Compound; Space group; Case; Theory; Remark; Optical dielectric constant; experimental value
BaMgF4; Cmc21; on the r2SCAN+rVV10 structure; r²SCAN; -; 2.25; -
BeAlSiO4(OH); P21/c; -; r2SCAN0; -; 2.62; -
Nb2Mn4O9; P-3c1; -; LDA; -; 13.0; -
Mo2K2O7; P-1; -; HSEsol; -; 3.04; -
trigonal NbLiO3; -; -; revPBE; -; 5.09; electronic permittivity 4.5 (single crystal, at 1060 nm, square of refractive index at 1.06 um)
B1 NaF; -; -; r²SCAN; -; 1.82; electronic permittivity 1.7 (square of refractive index)
perovskite BaZrS3; Pnma; -; HSEsol; -; 7.83; -
monoclinic LaPO4; -; -; HSE06; -; 3.17; -
ordered Ba0.6Sr0.4TiO3; C2/m; -; BLYP; -; 6.52; -
ZnO; -; on the r2SCAN+D4 structure; r²SCAN; -; 4.35; electronic permittivity 3.76
1:2 ordered perovskite Ta2MgBa3O9; -; on the r2SCAN+D4 structure; r²SCAN; -; 4.26; -
MgO; Fm-3m; on the r2SCAN+D4 structure; r²SCAN; -; 2.99; electronic permittivity 3 (from n squared)
GaN; -; on the r2SCAN structure; r2SCAN with independent particles and G0W0's gap; -; 4.81; electronic permittivity 5.35 (wurtzite, high-frequency)
triclinic Mo2Ag2O7; -; -; r2SCANh; -; 4.83; -
alpha-GeSe; Pnma; -; PBE; -; 14.3; -
cadmoindite (In2CdS4); -; -; PBE+D3; -; 7.15; electronic permittivity 6.5
barite-type PbSO4; -; on the r2SCAN+rVV10 structure; r²SCAN; -; 3.57; -
rock-salt KCl; Fm-3m; -; r2SCAN0; -; 2.18; electronic permittivity 2.13 (NaCl structure, square of refractive index)
bromellite (BeO); -; on the r2SCAN+rVV10 structure; r²SCAN; -; 2.95; electronic permittivity 2.95 (square of refractive index)
chalcopyrite ZnSiAs2; I-42d; -; r2SCAN+D3; -; 10.9; electronic permittivity 10.308 (in the basal plane)
corundum-type Mg4Ta2O9; P-3c1; -; r²SCAN; -; 3.54; -
ilmenite-type TiNiO3; -; -; PBE0; -; 5.05; -
phenacite (Be2SiO4); -; -; revPBE+D3; -; 2.86; -
BaSm2CuO5; Pnma; -; BLYP; -; 6.34; -
scheelite-type WSrO4; -; -; r2SCAN0; -; 3.14; -
Na3AlF6; P21/c; -; r2SCANh; -; 1.81; -
rock-salt NaBr; Fm-3m; -; LDA; -; 3.06; electronic permittivity 2.59
Be3Al2Si6O18; P6/mcc; -; RPBE; -; 2.53; -
chalcostibite CuSbS2; -; on the r2SCAN+D4 structure; r²SCAN; -; 12.2; -
Ti4CdCu3O12; Im-3; on the r2SCAN+D4 structure; HSE06; on the structure from r²SCAN+D4; 6.00; -
NaBrO3; P2_13; -; HSE06; -; 2.48; -
AlNdO3 perovskite; R-3c; -; r2SCAN+D3; -; 4.25; -